Calculated properties

* S1 Se1 Tl1 (space group No. 14), under an applied pressure of 3 GPa: rev-vdW-DF2 maximum distance from S to its first-shell neighbors 2.579 angstrom
* C6N6O3 (space group P21/c), at 4 GPa: r2SCAN+D3(BJ) lowest q = 0 optical phonon frequency ν_opt (minus sign if imaginary) 25.98 cm⁻¹
* Nb3 P8 Ta1 (space group No. 1), +3.6% biaxial strain in (001), no Poisson relaxation: DFT-r2SCAN E(ε) − E(0) 44.94 meV atom⁻¹, average in-plane stress (tensile positive) 11.69 GPa
* Co2 Fe1 N1 Pt1 (space group No. 123), under an applied pressure of 6 GPa: DFT-HSE06 theoretical energy gap 0.00 eV
* KNiRhCl6 (space group P312): N12-SX max. atomic spin moment ms 1.617 μB
* Mo1 N1 Ti1 (space group No. 109), +2% [110] uniaxial strain: DFT-r2SCAN volume per atom 12.1 Å3/atom
* Al6 Co4 Ni1 Rh1 (space group No. 44), -0.5% [001] uniaxial strain: DFT-r2SCAN theoretical energy gap 0.00 eV
* Bi12 Hf1 O20 (space group No. 197): MACE-MPA-0 (machine-learned potential) VRH shear modulus G 25.71 GPa, isotropic Young's modulus in the Voigt–Reuss–Hill (VRH) scheme 64.69 GPa, elastic modulus C11 95.56 GPa, elastic modulus C12 19.13 GPa, elastic modulus C44 19.62 GPa, VRH Poisson's ratio 0.258